[r²SCAN] beta-BeO, -0.5% uniaxial deformation along [001]: cell length a = 4.617 Å, unit-cell parameter c = 2.672 Å, theoretical density = 2.916 g/cm3, average distance from each atom to its closest neighbor = 1.611 Å, shortest bond length from Be to its first coordination sphere = 1.611 Å, longest Be bond length in the first coordination shell = 1.674 Å [observed: unstrained BeO (rutile, P42/mnm): density = 2.69 g/cm³ (high-temperature form, above about 2050 C); unstrained BeO (β, P42/mnm): a = 4.75, c = 2.74 Å]